Simulation summary

Q: What does HSE06 (relaxed in HSE06) give for nitrogen incorporated in place of oxygen in an amorphous oxide of In, Ga and Zn in the atomic ratio 5:1:6 (at an O site originally bonded to Zn at 1.94 Å, Zn at 1.97 Å, Zn at 2.03 Å, In at 2.10 Å) (remark: a learned potential made the glass; not checked against measurements, and a related check on crystals missed; one site in one model)?
A: The (+1/0) thermodynamic transition level below the conduction band edge is 0.44 eV, the (0/-1) thermodynamic transition level below the conduction band edge is 0.44 eV, the (+1/-1) thermodynamic transition level above the valence band edge is 1.73 eV, the (+1/0) thermodynamic transition level above the valence band edge is 1.73 eV and the (0/-1) thermodynamic transition level above the valence band edge is 1.74 eV.

Task: estimate the HISS result for oxygen interstitial (O_i) in amorphous In-Zn oxide with In:Zn = 1:3 (at a site where it rests at charge 0 as a peroxide ion, with O bonded to Zn at 2.06 Å, Zn at 2.06 Å, In at 2.40 Å, and O bonded to Zn at 1.96 Å, Zn at 2.16 Å, Zn at 2.24 Å) (remark: a learned potential made the glass; not checked against measurements, and a related check on crystals missed; a single hole may be bound too weakly; one site in one model; includes a lasting rearrangement of the glass; a lower form of another sort isn't counted).
Answer: (-1/-2) thermodynamic transition level below the conduction band edge 2.14 eV and (-1/-2) thermodynamic transition level above the valence band edge 0.88 eV

Task: estimate the HSE06 (relaxed in HSE06) result for V_O in a-In-Ga-Zn-O (In:Ga:Zn = 5:1:3) (168-atom sample no. 3) (remark: a learned potential made the glass; not checked against measurements; the RPA puts such levels lower in energy).
Answer: energy separation E_C − E_T for the +2/0 transition between the lowest-energy sites of the two charge states -0.59 eV

Q: What does HISS give for oxygen interstitial defect in amorphous In-Ga-Zn oxide of metal composition In:Ga:Zn = 1:2:1 (at a site where it rests at charge 0 as a peroxide ion, with O bonded to In at 2.14 Å, In at 2.20 Å, and O bonded to Zn at 2.01 Å, Zn at 2.21 Å, In at 2.25 Å) (remark: a learned potential made the glass; not checked against measurements, and a related check on crystals missed; one site in one model)?
A: The (0/-2) thermodynamic transition level below the conduction band edge is 1.18 eV and the (0/-2) thermodynamic transition level above the valence band edge is 2.56 eV.

Task: estimate the DFT-HSE06 result for interstitial molecular O₂ in amorphous In-Ga-Zn-O with In:Ga:Zn of 3:1:1 (at a site beside a void where it rests at charge 0 as a triplet O2 molecule, with O bonded to no metal, and O bonded to no metal) (remark: a learned potential made the glass; not checked against measurements, and a related check on crystals missed; one site in one model).
Answer: (0/-2) thermodynamic transition level below the conduction band edge 0.00 eV, (0/-1) thermodynamic transition level below the conduction band edge 0.03 eV and (-1/-2) thermodynamic transition level below the conduction band edge -0.03 eV

Q: What does HSE06 (relaxed in HSE06) give for N on O's site in amorphous In-Ga-Zn oxide (In:Ga:Zn = 1:1:4) (at an O site originally bonded to Ga at 1.82 Å, Zn at 1.90 Å, Zn at 1.94 Å) (remark: a learned potential made the glass; not checked against measurements, and a related check on crystals missed; one site in one model)?
A: The (+1/0) thermodynamic transition level below the conduction band edge is 0.91 eV, the (0/-1) thermodynamic transition level below the conduction band edge is 0.55 eV, the (+1/-1) thermodynamic transition level above the valence band edge is 1.71 eV, the (+1/0) thermodynamic transition level above the valence band edge is 1.53 eV and the (0/-1) thermodynamic transition level above the valence band edge is 1.88 eV.

Task: estimate the DFT-r2SCAN result for interstitial O in amorphous In-Ga-Zn oxide (In:Ga:Zn = 1:4:1) (at a site where it rests at charge 0 as a peroxide ion, with O bonded to Ga at 2.03 Å, Ga at 2.10 Å, and O bonded to Zn at 2.03 Å, In at 2.17 Å, In at 2.25 Å) (remark: a learned potential made the glass; not checked against measurements, and a related check on crystals missed; the RPA puts such levels lower in energy; one site in one model).
Answer: (0/-2) thermodynamic transition level below the conduction band edge 1.30 eV

Q: What does DFT-r2SCAN give for oxygen interstitial defect in amorphous In-Ga-Zn oxide of metal composition In:Ga:Zn = 10:1:1 (at a site where it rests at charge 0 as a peroxide ion, with O bonded to In at 2.12 Å, Ga at 2.15 Å, and O bonded to In at 2.17 Å, In at 2.18 Å) (remark: a learned potential made the glass; not checked against measurements, and a related check on crystals missed; the RPA puts such levels lower in energy; one site in one model)?
A: The (0/-2) thermodynamic transition level below the conduction band edge is 0.54 eV.

Task: estimate the DD-PBE0 result for N on O's site in amorphous In-Ga-Zn oxide (In:Ga:Zn = 2:3:1) (at an O site originally bonded to Ga at 1.83 Å, In at 2.01 Å, In at 2.33 Å) (remark: a learned potential made the glass; not checked against measurements, and a related check on crystals missed; a single hole may be bound too weakly; one site in one model).
Answer: (+1/0) thermodynamic transition level below the conduction band edge 1.76 eV, (0/-1) thermodynamic transition level below the conduction band edge 1.39 eV, (+1/0) thermodynamic transition level above the valence band edge 2.08 eV and (0/-1) thermodynamic transition level above the valence band edge 2.45 eV

Task: estimate the DD-PBE0 result for N on O's site in amorphous In-Ga-Zn oxide (In:Ga:Zn = 4:2:3) (at an O site originally bonded to In at 2.05 Å, In at 2.10 Å, In at 2.11 Å) (remark: a learned potential made the glass; not checked against measurements, and a related check on crystals missed; a single hole may be bound too weakly; one site in one model).
Answer: (+1/0) thermodynamic transition level below the conduction band edge 1.51 eV, (0/-1) thermodynamic transition level below the conduction band edge 0.47 eV, (+1/0) thermodynamic transition level above the valence band edge 1.71 eV and (0/-1) thermodynamic transition level above the valence band edge 2.75 eV

Q: What does HISS give for N_O in a-InGaZnO₄ (at an O site originally bonded to Ga at 1.86 Å, Zn at 1.97 Å, In at 2.21 Å) (remark: a learned potential made the glass; not checked against measurements, and a related check on crystals missed; one site in one model)?
A: The (+1/-1) thermodynamic transition level below the conduction band edge is 1.01 eV and the (+1/-1) thermodynamic transition level above the valence band edge is 2.54 eV.

Task: estimate the DFT-HSE06 result for nitrogen incorporated in place of oxygen in an amorphous oxide of In, Ga and Zn in the atomic ratio 2:1:1 (at an O site originally bonded to Zn at 1.97 Å, In at 2.16 Å, In at 2.18 Å, In at 2.26 Å) (remark: a learned potential made the glass; not checked against measurements, and a related check on crystals missed; a single hole may be bound too weakly; one site in one model).
Answer: (+1/0) thermodynamic transition level below the conduction band edge 0.97 eV, (0/-1) thermodynamic transition level below the conduction band edge 0.92 eV, (+1/0) thermodynamic transition level above the valence band edge 1.42 eV and (0/-1) thermodynamic transition level above the valence band edge 1.46 eV

Task: estimate the HISS result for a peroxo species hosting self-trapped holes (charge state +2) in amorphous In-Ga-Zn-O (cation composition 1:1:2) (on atoms within a few Å of an O site at the top of the valence band, originally bonded to Zn at 1.93 Å, Zn at 1.97 Å, Zn at 1.98 Å, Zn at 2.04 Å) (remark: a learned potential made the glass; not checked against measurements, and a related check on crystals missed; one site in one model).
Answer: (+2/0) thermodynamic transition level below the conduction band edge 2.23 eV and (+2/0) thermodynamic transition level above the valence band edge 1.24 eV

Q: What does DFT-HSE06 give for oxygen vacancy (V_O) in a-In₂O₃ (180-atom sample no. 4) (remark: a learned potential made the glass; not checked against measurements; the RPA puts such levels lower in energy; corrected for the glass's own relaxation)?
A: The energy separation E_C − E_T for the +2/0 transition between the lowest-energy sites of the two charge states is -0.73 eV.

Task: estimate the DFT-HSE06 result for substitutional N on the O site in amorphous Ga-Zn-O (Ga:Zn = 5:1) (at an O site originally bonded to Ga at 1.85 Å, Ga at 1.85 Å, Ga at 1.89 Å) (remark: a learned potential made the glass; not checked against measurements, and a related check on crystals missed; a single hole may be bound too weakly; one site in one model).
Answer: (+1/0) thermodynamic transition level below the conduction band edge 0.66 eV, (0/-1) thermodynamic transition level below the conduction band edge 1.81 eV, (+1/0) thermodynamic transition level above the valence band edge 2.84 eV and (0/-1) thermodynamic transition level above the valence band edge 1.69 eV

Q: What does DD-PBE0 give for oxygen interstitial defect in amorphous In-Ga-Zn oxide of metal composition In:Ga:Zn = 2:1:3 (at a site where it rests at charge 0 as a peroxide ion, with O bonded to In at 2.16 Å, In at 2.25 Å, In at 2.29 Å, and O bonded to Zn at 2.07 Å, Zn at 2.10 Å) (remark: a learned potential made the glass; not checked against measurements, and a related check on crystals missed; a single hole may be bound too weakly; one site in one model; includes a lasting rearrangement of the glass; a lower form of another sort isn't counted)?
A: The (-1/-2) thermodynamic transition level below the conduction band edge is 1.58 eV and the (-1/-2) thermodynamic transition level above the valence band edge is 1.44 eV.

Q: What does DFT-r2SCAN give for missing oxygen atom in amorphous Ga-Zn oxide with an Ga-to-Zn atomic ratio of 1:1 (162-atom sample no. 7) (remark: a learned potential made the glass; not checked against measurements; the RPA puts such levels lower in energy)?
A: The energy separation E_C − E_T for the +2/0 transition between the lowest-energy sites of the two charge states is -0.12 eV.

Task: estimate the HISS result for nitrogen incorporated in place of oxygen in an amorphous oxide of In, Ga and Zn in the atomic ratio 2:1:2 (at an O site originally bonded to Zn at 2.03 Å, Zn at 2.08 Å, In at 2.11 Å, In at 2.25 Å) (remark: a learned potential made the glass; not checked against measurements, and a related check on crystals missed; a single hole may be bound too weakly; one site in one model).
Answer: (+1/0) thermodynamic transition level below the conduction band edge 1.36 eV, (0/-1) thermodynamic transition level below the conduction band edge 0.98 eV, (+1/0) thermodynamic transition level above the valence band edge 1.95 eV and (0/-1) thermodynamic transition level above the valence band edge 2.32 eV

Task: estimate the HSE06 (relaxed in HSE06) result for N on O's site in amorphous In-Ga oxide (In:Ga = 2:1) (at an O site originally bonded to In at 2.14 Å, In at 2.16 Å, In at 2.20 Å, In at 2.38 Å) (remark: a learned potential made the glass; not checked against measurements, and a related check on crystals missed; one site in one model).
Answer: (+1/0) thermodynamic transition level below the conduction band edge 0.29 eV, (0/-1) thermodynamic transition level below the conduction band edge 1.01 eV, (+1/-1) thermodynamic transition level above the valence band edge 1.85 eV, (+1/0) thermodynamic transition level above the valence band edge 2.21 eV and (0/-1) thermodynamic transition level above the valence band edge 1.49 eV

Task: estimate the HISS result for nitrogen incorporated in place of oxygen in an amorphous oxide of In, Ga and Zn in the atomic ratio 3:1:2 (at an O site originally bonded to Ga at 1.85 Å, Zn at 2.02 Å, Zn at 2.05 Å, In at 2.11 Å) (remark: a learned potential made the glass; not checked against measurements, and a related check on crystals missed; a single hole may be bound too weakly; one site in one model; includes a lasting rearrangement of the glass).
Answer: (+1/0) thermodynamic transition level below the conduction band edge 0.75 eV and (+1/0) thermodynamic transition level above the valence band edge 2.29 eV

Q: What does dielectric-dependent range-separated hybrid r2SCAN give for an adatom of Sc on free-standing monolayer h-BN (remark: the electrons may not be bound; the conduction band edge is a weakly bound state; such values missed their lab check)?
A: The (0/-1) thermodynamic transition level below the conduction band edge is 1.03 eV.

Q: What does DFT-r2SCAN give for substitutional F on the O site in amorphous In-Ga-O (In:Ga = 1:2) (at an O site originally bonded to Ga at 1.85 Å, In at 2.12 Å, In at 2.19 Å, Ga at 2.21 Å) (remark: a learned potential made the glass; not checked against measurements; one site in one model; the ion has left its site, so it's more like an interstitial near a neutral vacancy)?
A: The (+1/-1) thermodynamic transition level below the conduction band edge is -0.78 eV.

Q: What does DFT-HSE06 give for N on O's site in amorphous In-Zn oxide (In:Zn = 2:1) (at an O site originally bonded to In at 2.09 Å, In at 2.22 Å, In at 2.25 Å, Zn at 2.47 Å) (remark: a learned potential made the glass; not checked against measurements, and a related check on crystals missed; the RPA puts such levels lower in energy; one site in one model; includes a lasting rearrangement of the glass)?
A: The (+1/-1) thermodynamic transition level below the conduction band edge is -0.06 eV.

Task: estimate the DFT-r2SCAN result for substitutional N on the O site in amorphous Ga-Zn-O (Ga:Zn = 1:5) (at an O site originally bonded to Ga at 1.80 Å, Zn at 1.89 Å, Zn at 1.98 Å) (remark: a learned potential made the glass; not checked against measurements, and a related check on crystals missed; the RPA puts such levels lower in energy; one site in one model).
Answer: (+1/-1) thermodynamic transition level below the conduction band edge 0.62 eV

Q: What does DFT-HSE06 give for N on O's site in amorphous In-Ga oxide (In:Ga = 1:1) (at an O site originally bonded to Ga at 1.81 Å, In at 2.05 Å, In at 2.21 Å) (remark: a learned potential made the glass; not checked against measurements, and a related check on crystals missed; the RPA puts such levels lower in energy; one site in one model)?
A: The (+1/-1) thermodynamic transition level below the conduction band edge is 0.78 eV.

Task: estimate the HISS result for fluorine incorporated in place of oxygen in an amorphous oxide of In, Ga and Zn in the atomic ratio 2:2:1 (at an O site originally bonded to Ga at 1.93 Å, In at 2.09 Å, Zn at 2.15 Å, In at 2.15 Å) (remark: a learned potential made the glass; not checked against measurements; one site in one model; includes a lasting rearrangement of the glass).
Answer: (+1/-1) thermodynamic transition level below the conduction band edge -0.28 eV

Q: What does DD-PBE0 give for an interstitially incorporated O₂ molecule in amorphous indium-gallium oxide (In:Ga molar ratio of 3:1) (at a site beside a void where it rests at charge 0 as a triplet O2 molecule, with O bonded to In at 2.64 Å, and O bonded to In at 2.51 Å, In at 2.51 Å) (remark: a learned potential made the glass; not checked against measurements, and a related check on crystals missed; one site in one model; includes a lasting rearrangement of the glass)?
A: The (0/-2) thermodynamic transition level below the conduction band edge is 1.12 eV, the (0/-1) thermodynamic transition level below the conduction band edge is 1.63 eV and the (-1/-2) thermodynamic transition level below the conduction band edge is 0.60 eV.

Q: What does DD-PBE0 give for an H-occupied O vacancy in amorphous In-Zn oxide with In:Zn = 1:2 (mean over sites) (remark: a learned potential made the glass; not checked against measurements; some of its traps are shallow in r2SCAN, and may ionise in a larger cell)?
A: The (+1/-1) thermodynamic transition level below the conduction band edge is -0.69 eV and the E_CBM − ε(+1/-1), with any energy-lowering hop made in each charge state is -0.74 eV.

Task: estimate the HSE06 (relaxed in HSE06) result for oxygen interstitial (O_i) in amorphous In-Zn oxide with In:Zn = 5:1 (at a site where it rests at charge 0 as a peroxide ion, with O bonded to Zn at 1.98 Å, Zn at 2.05 Å, In at 2.22 Å, and O bonded to Zn at 2.01 Å, In at 2.42 Å, In at 2.44 Å) (remark: a learned potential made the glass; not checked against measurements, and a related check on crystals missed; the RPA puts such levels lower in energy; one site in one model; includes a lasting rearrangement of the glass).
Answer: (0/-2) thermodynamic transition level below the conduction band edge 0.44 eV